Simulation summary

r2SCAN+D3(BJ)+SOC predicts that InBiS (C2/m, #12) has a mean atomic volume of 29.9 Å3/atom.
BEEF-vdW predicts that ordered Ag4Al1.5Ga1.5 (Pm, #6) has a density of states within about 0.4 eV of the Fermi energy of 0.290 states/eV per atom.